We ran scalar-relativistic r2SCAN on an isolated pair of neutral Kr and W atoms (lowest electronic state found, spin-unrestricted) and found that its number of spin-up minus spin-down electrons with the atoms 0.35 Å apart is 2, its number of spin-up minus spin-down electrons with the atoms 0.4 Å apart is 2, its number of spin-up minus spin-down electrons with the atoms 0.45 Å apart is 2, its number of spin-up minus spin-down electrons with the atoms 0.5 Å apart is 2, its number of spin-up minus spin-down electrons with the atoms 0.6 Å apart is 2 and its number of spin-up minus spin-down electrons with the atoms 0.7 Å apart is 2. When gaseous Al(O)Me (name: methyloxoaluminium) is calculated with ωB97M-V//ωB97X-D3(BJ), the Al 3s contribution to the orbital occupied by the extra electron at the optimized anion geometry is 31 %, the Al 3p contribution to the orbital occupied by the extra electron at the optimized anion geometry is 25 %, the O 2p contribution to the orbital occupied by the extra electron at the optimized anion geometry is 15 %, the C 2p contribution to the orbital occupied by the extra electron at the optimized anion geometry is 7 %, the C 2s contribution to the orbital occupied by the extra electron at the optimized anion geometry is 4 % and the portion of the geometry-optimised anion's extra-electron orbital falling outside the shells occupied in the free atoms is 16 %. When the etch step (*Si)GeH2Cl + HCl(g) → *SiH + GeH2Cl2(g) (HCl breaking the last Ge-Si back bond) on Si(111), with one H on each top Si atom (1.15 nm² cell) is calculated with transition-state theory on HSE06-D3(BJ)//r2SCAN+rVV10 (remark: r2SCAN+rVV10 missed its lab check on barriers), the log10(r/s⁻¹) for barrier crossing per vacant site from the gas at 1 Torr and 25 °C is -24.7, the log10(r/s⁻¹) for barrier crossing per vacant site from the gas at 1 Torr and 250 °C is -13.0, the log10(r/s⁻¹) for barrier crossing per vacant site from the gas at 1 Torr and 600 °C is -6.6, the log10 k (k in s⁻¹, reaction from the adsorbed state, 25 °C) is -19.7, the log10 k (k in s⁻¹, reaction from the adsorbed state, 250 °C) is -6.2 and the log10 k (k in s⁻¹, reaction from the adsorbed state, 600 °C) is 1.0. We ran harmonic transition-state theory on rev-vdW-DF2 on the reaction MoCpCl2* → MoCl2* + (Cp)* on Mo(110) (remark: this method missed its lab check on barriers; only an estimate, as no saddle converged) and found that its base-10 logarithm of the forward reaction rate constant in s⁻¹ at 200 °C is 4.1, its base-10 logarithm of the forward reaction rate constant in s⁻¹ at 300 °C is 5.5, its base-10 logarithm of the forward reaction rate constant in s⁻¹ at 400 °C is 6.5 and its base-10 logarithm of the per-site reverse rate constant in s⁻¹ at 300 °C and unit coverages is 1.2. We ran r2SCAN+rVV10 on the reaction SiMe2(nOct)(NMe2) → C12H28NSi* + H* (by C-H scission; SiMe2(nOct)(NMe2) = (dimethylamino)dimethyl(octyl)silane) on clean Ru(0001) surface (1.57 nm² surface unit cell) (remark: crowded by its periodic images) and found that its q_B(reacting Ru, TS) from Bader charge analysis is 0.06 e, its q_B(reacting C, TS) from Bader charge analysis is -0.96 e and its q_B(reacting H, TS) from Bader charge analysis is -0.02 e. We ran optB88-vdW//rev-vdW-DF2 on Al–Cl bond cleavage in Al(N(CH3)2)Cl2* yielding Al(N(CH3)2)Cl* and Cl* on the Al/Co termination of CoAl(110) (remark: the same calculation in rev-vdW-DF2 missed its lab check) and found that its transition-state energy relative to the adsorbed reactant is 0.06 eV and its E_TS relative to the gas-phase reactant is -2.28 eV. When one Hf atom in W(100) (substitutional site, top surface layer) is calculated with rev-vdW-DF2 (remark: this method missed its lab check on pure metals), the Hf_W defect formation energy with chemical potentials from solid Hf and solid W is -1.51 eV and the impurity segregation energy, E(this site) − E(same site type 4.6 Å deep) is -1.66 eV. We ran DD-PBE0 on HSE06 geometries on a nearest-neighbor Ti_{Si}–V_{N} pair in beta-silicon nitride (charge 0, spin 1/2, on the N site with 3 Si at a mean 1.73 Å, about Cs symmetry, nucleus: Si with 3 N at 1.75 Å, 2.77 Å from the atom with the most spin) (remark: the isotropic part lacks core polarization) and found that its ²⁹Si Fermi contact term is -130 MHz and its axial spin-dipolar term b of the ²⁹Si A-tensor (A∥ = a_iso + 2b) is -10.5 MHz. We ran ωB97M-V/SMD//B3LYP-D4 on Si-Cl cleavage by H2O(l) in SiCl(OH)2-Cl (3 additional explicit water molecules, pure water, associative mechanism) (remark: this method missed its lab check) and found that its electronic energy change on forming the reactant complex from the isolated reactants is -43.4 kJ mol⁻¹, its electronic energy of transition state 1 (silicon–oxygen bond formation) referenced to the infinitely separated reactants is -21.1 kJ mol⁻¹, its ΔE_elec of the intermediate (adduct) vs. separated reactants is -35.6 kJ mol⁻¹ and its ΔE_elec of the product complex vs. separated reactants is -75.6 kJ mol⁻¹. When an O atom (bonded to 2 Ga and 1 Zn; 2.92 Å from the defect) at an O vacancy holding two H (charge 0; as two H on metals; the missing O was bonded to 3 Ga; nearest metals Ga at 1.9 Å, Ga at 2.0 Å, Ga at 2.4 Å, Ga at 3.3 Å and Ga at 3.4 Å) in amorphous gallium zinc oxide with an atomic Ga:Zn ratio of 2:1 is calculated with r2SCAN meta-GGA (remark: such values missed their lab check; a learned potential made the glass), the ¹⁷O quadrupole coupling C_Q (eQV_zz/h) is 5.46 MHz and the η (EFG) is 0.39. When the gas-phase dissociation SiHMeCl2 → SiHMeCl + Cl is calculated with ωB97M-V//ωB97X-D3(BJ) (remark: not checked against measurements), the BDE at 0 K is 4.92 eV. We ran r2SCAN meta-GGA on Si substituting for W at the coincidence interface of tetragonal WSi2(110) with Si-terminated 3C-SiC(111) (one antisite in an interface area of 0.71 nm², surface-cell ratio 4:9, relative rotation 0.2°, mismatch accommodated in SiC (-1.7%, -2.5%)) (remark: this method missed its lab check; an idealized interface, with no sites tried inside the SiC) and found that its Rice–Wang change in the work of separation per antisite atom on the WSi2 fracture surface (negative if embrittling) is -1.62 eV and its antisite-induced change in the work of separation per area, WSi2 fracture surface is -0.37 J m⁻². We ran harmonic transition-state theory on RPBE//rev-vdW-DF2 on the CCHCHCCHCHCHCO* fragmentation step giving CHCHCHCCHCHC* + CO* on an Rh(211) slab and found that its base-10 logarithm of the forward reaction rate constant in s⁻¹ at 200 °C is 11.1, its base-10 logarithm of the forward reaction rate constant in s⁻¹ at 300 °C is 11.5, its base-10 logarithm of the forward reaction rate constant in s⁻¹ at 400 °C is 11.9 and its base-10 logarithm of the per-site reverse rate constant in s⁻¹ at 300 °C and unit coverages is -1.3. When a free-standing HfO2 slab (parent phase: polar orthorhombic Pca21, orientation: (100), cation layers: 8) (bulk P along [001], H2O surface density of 2 per 25 Å² on each of the two faces) is calculated with LDA on r2SCAN+rVV10 geometries (remark: not checked against measurements; sensitive to the arrangement of H), the magnitude of the vacuum-level offset between the two faces is 0.00 eV. When the Σ7 (321)[-111] symmetric tilt grain boundary in fcc Au is calculated with LAK + Landauer transport (remark: the same calculation in r2SCAN missed its lab check), the resistance–area product (RA) is 0.234 fΩ m², the mean electron reflectivity is 17.1 % and the specific Landauer conductance (per unit area) is 0.7308 ×10¹⁵ S/m². When the aqueous etch step in which acetic acid breaks the Ta-O bond of the Ta2O5 model cluster TaO(OH)2-OTaO(OH)2 (explicit solvation by 3 further H2O, 1 mol dm⁻³ etchant, mechanism in which the metal first coordinates the new ligand) is calculated with PBE0-D3(BJ)/SMD//B3LYP-D4 (remark: this method missed its lab check; the change with temperature is unreliable; the metal has fewer neighbors than in many solids, so may react far more easily than its film; the metal may hold too few waters; ωB97M-V's barriers on metals are below measured ones; forms with a further bridge, which can be much lower, were left out), the common logarithm of the transition-state theory (TST) rate per bond per second in 1 molar etchant at 80 °C is 2.1. We ran PBE0-D3(BJ) on gaseous Ti(NCO)(OMe)3 and found that its molecular dipole moment is 5.14 D, its HOMO energy, E_HOMO is -7.86 eV, its theoretical HOMO/LUMO gap, ΔE_H-L is 6.55 eV, its E_ZPE is 364.0 kJ mol⁻¹, its standard-state entropy at 298 K is 519 J/(mol K) and its harmonic IR peak position of the most intense band is 2348 cm-1. We ran harmonic transition-state theory on optB88-vdW//rev-vdW-DF2 on splitting of chemisorbed TiCl2 into adsorbed TiCl and a chlorine adatom on Al-terminated Al3Ti(110) (remark: the same calculation in rev-vdW-DF2 missed its lab check on barriers) and found that its base-10 logarithm of the forward reaction rate constant in s⁻¹ at 200 °C is 4.1, its base-10 logarithm of the forward reaction rate constant in s⁻¹ at 300 °C is 5.6, its base-10 logarithm of the forward reaction rate constant in s⁻¹ at 400 °C is 6.7 and its base-10 logarithm of the per-site reverse rate constant in s⁻¹ at 300 °C and unit coverages is 10.9. We ran rev-vdW-DF2 on RhH(PF3)4* + H* → Rh(PF3)4* + H2* on Si-terminated RhSi(011) (MnP-type, b < a < c) (remark: this method missed its lab check) and found that its energy barrier measured from the isolated adsorbed reactants is 0.53 eV. When the reaction Mo(CO)3(cht·H)* + H2 → MoH(CO)3* + cht·H2 on amorphous SiO2 with 4.1 OH per nm², carrying the product of O-H* + Mo(cht)(CO)3 → O-Mo(CO)3(cht·H)* (1.45 nm² supercell, gas pressure 10 Pa) is calculated with transition-state theory on rev-vdW-DF2//r2SCAN+rVV10 (remark: not checked against measurements; one patch of a glass that a learned potential made; the slab has a lower form), the Arrhenius activation energy referenced to the adsorbed state at 250 °C is 1.13 eV, the log10 of the rate constant from the adsorbed state in s⁻¹ at 250 °C is -0.4, the decadic logarithm of the reverse reaction rate constant, k in s⁻¹, at 250 °C is 6.0, the E_a for desorption of the gaseous product (Arrhenius, 250 °C) is 0.95 eV, the 250 °C desorption rate constant of the gaseous product, as log10(k/s⁻¹) is 9.5 and the log10 of the probability of reaction per gas-surface collision at 250 °C is -13.4. When h-BN-like AlN with 6.25% Ge and 2.08% compensating vacancies on the cation sublattice, constrained to be planar (fully relaxed Al44Ge3N48 supercell, one special quasi-random structure) is calculated with HSE06 on r2SCAN+rVV10 geometries (remark: not checked against measurements), the relative energy with respect to the wurtzite phase is 222.0 meV per formula unit. When Mg4Rh7P6 in Im-3m, No. 229 (crystal structure from r2SCAN) is calculated with LAK, the ρ₀λ product (constant mean free path approximation) is 31.2 ×10⁻¹⁶ Ω m². We ran r2SCAN meta-GGA on an O atom (bonded to 1 In, 1 Ga and 1 Zn at 1.79 to 2.10 Å) in amorphous mixed oxide of indium, gallium and zinc in the atomic proportions 2:1:1 (defect-free, melt-quenched sample 7) (remark: such values missed their lab check; a learned potential made the glass) and found that its ¹⁷O quadrupole coupling C_Q (eQV_zz/h) is 5.28 MHz and its η (EFG) is 0.46. We ran CCSD(T)//PBE0-D3(BJ) on the gas-phase reaction CH3NC(CH3)NCO → CH3NCCH2 + NHCO (remark: not checked against measurements) and found that its reaction enthalpy at 298 K is 122.4 kJ mol⁻¹.